Calculated properties

At the DFT-HSE06 level, Pb5 S2 Se2 Te1 (space group Cm) shows a computed widest gap near the Fermi level of 0.933 eV and a computed gap between filled and empty levels of 0.933 eV.

At the DFT-r2SCAN level, the (110) surface plane of Mn1 Nb5 (space group P4/mmm) (9.0 Å thick film) shows a computed band gap of 0.00 eV.

According to HISS, neutral N_i in Ga12 Ti1 Y3 (space group P4/mmm) (cell size N_atoms = 32) has a density of states within about 0.4 eV of the Fermi level of 0.333 states/eV per atom.

According to r2SCAN+D3(BJ)-ATM, the (100) surface plane of ordered Mg2In2.5Ga0.5 (space group P-1) (10.2 Å thick film) has a work function of 3.82 eV.